Simulation summary

When rhombohedral KN₃O₆Zn (R3, no. 146) is calculated with GGA-PBEsol (remark: without LO-TO splitting), the top optical phonon is 1422 cm-1.